Compound, Symmetry, System, Method, Remark, WF [eV]
TaNbMoP3, Amm2, "(010) surface, 8.1 Å film", PBEsol, "doubtful: the cells may differ in a second way, such as a distortion that only some of them made, so their differences needn't come from the stated change", 4.34
NbSi₆TaW, "Fmm2, no. 42", "(100) face, slab thickness = 6.9 Å", HSE06, -, 4.08
MgS₂Sc, "R-3m, no. 166", "(11-20) face, slab thickness = 10.8 Å", HSE06, -, 3.12
CsGaP, "Immm, no. 71", "(100) face, slab thickness = 5.8 Å", r2SCAN+D3(BJ)-ATM+SOC, "doubtful: the run may have ended in a false, metastable or unconverged electronic or spin state", 3.08
Ga₃Pd, -, "slab model of the (100) surface, ~8 Å thick", SCAN+rVV10, -, 4.18
Au₂PdZn₆, "C2/m, no. 12", "(100) face, slab thickness = 8.3 Å", HISS, doubtful, 4.14
GeNiTa, "Pnma, no. 62", "(001) face, slab thickness = 14.2 Å", TM, -, 4.33
NbPd₆Pt₂, "C2/m, no. 12", "(100) face, slab thickness = 11.1 Å", PBEsol, -, 4.83
C₂HfTi₂, "R-3m, no. 166", "(11-20) face, slab thickness = 4.7 Å", SOGGA, -, 3.32
In₂PdSr₂, -, "slab model of the (001) surface, ~11 Å thick, indexed on the ordered crystal's axes, outermost In replaced by Sn", r2SCAN, -, 3.15
AuCu₅, "P-62m, no. 189", "(10-10) face, slab thickness = 7.8 Å", r2SCAN+SOC, -, 4.42
Au₂Mg₂Y, "I4/mmm, no. 139", "(100) face, slab thickness = 8.1 Å", r2SCAN+SOC, -, 3.66
Mo₃Nb₂S₇Se₃, "Cm, no. 8", "isolated sheet, 2-layer-thick film", r2SCAN+D3(BJ), doubtful, 5.94
cobalt monogermanide (CoGe), "Pnma, no. 62", "(001) face, slab thickness = 12.1 Å", r2SCAN+rVV10, -, 4.70
AlHf₄P, "P4/mcc, no. 124", "(101) face, slab thickness = 4.1 Å", HSE06, -, 3.76
CoFeNiPd, "P4mm, no. 99", "(110) face, slab thickness = 7.2 Å", PBEsol, -, 4.78
titanium monoselenide (TiSe), -, "slab model of the (11-20) surface, ~8 Å thick, outermost Se replaced by Te", HISS, doubtful: this k-mesh is coarse for a metal, 4.10
CoFeTaTi, "F-43m, no. 216", "(110) face, slab thickness = 6.3 Å", r2SCAN+rVV10, doubtful, 4.48
Au₃Ba₄, -, "slab model of the (10-11) surface, ~9 Å thick", HSE06, -, 2.47
SrAuBi, P-6m2, "(11-20) surface, 14.3 Å film", PBEsol, doubtful, 3.48
Ge₂Mg₃, "P4₃2₁2, no. 96", "(100) face, slab thickness = 8.0 Å", r2SCAN, doubtful, 3.85
Fe₃Ge, "Pm-3m, no. 221", "(311) face, slab thickness = 5.4 Å", r2SCAN, -, 4.30
Ir₄Ni₅, "I4/mmm, no. 139", "(110) face, slab thickness = 11.0 Å", PBEsol, -, 5.31
Hf₄NbS₁₀, "C2/m, no. 12", "isolated sheet, 2-layer-thick film", HSE06+D3(BJ), -, 5.48